DD-r2SCAN run on InGaZnO4 (space group P2/m), Al on Ga's site next to a vacancy of Zn, with its cations ordered, net spin 1 μB at charge -1 and 0 μB at charge -2 (remark: one charge is never the lowest (negative U); the carrier changes its orbital on the way; such barriers missed their lab check, and real ones can be far lower) finished: classical electron-capture energy barrier from the crossing of the configuration-coordinate curves, initial charge -1 = 0.10 eV, Marcus barrier height for electron trapping at the defect with charge -1 = 0.18 eV, Marcus barrier height for hole trapping at the defect with charge -2 = 0.05 eV
ωB97M-V//r2SCAN+rVV10 run on δ-ZnCl₂(100) surface, reaction Zn(tfac)2* → Zn vacancy + Zn(tfac)2(g) (tfac = trifluoroacetylacetonate) at a top Zn atom (originally bonded to 4 Cl), 1.82 nm² surface cell (remark: not checked against measurements; a state may be metastable) finished: energy required for desorption of the etch product = 1.93 eV